bare (100)-oriented copper surface, ordered monolayer of the sulfonic acid C12H26O3S (R-SO3H → RSO3* + ½ H2, R = dodecyl), packing density 3.94 molecules/nm², 1 per supercell
functional: optB88-vdW on rev-vdW-DF2 geometries
remark: not checked against measurements
ΔE_rxn per molecule (vs uncoated surface + gas, negative if favourable): -2.77 eV

bare α-Al2O3(0001) slab, ordered monolayer of the carboxylic acid C13H26O2 (R-COOH → RCOO* + H*, R = dodecyl, H* on a surface anion), packing density 2.56 molecules/nm², 1 per supercell
functional: BEEF-vdW on rev-vdW-DF2 geometries
remark: not checked against measurements
ΔE_rxn per molecule (vs uncoated surface + gas, negative if favourable): -2.93 eV

clean (001) surface of monoclinic HfO2, ordered monolayer of the thiol C12H10S (R-SH → RS* + H*, R = biphenyl-4-yl, H* on a surface anion), packing density 3.79 molecules/nm², 2 per supercell
functional: rev-vdW-DF2
remark: not checked against measurements
ΔE_rxn per molecule (vs uncoated surface + gas, negative if favourable): -2.04 eV
area-normalized reaction energy with respect to the uncoated substrate and the vapor (negative values favorable): -7.7 eV/nm²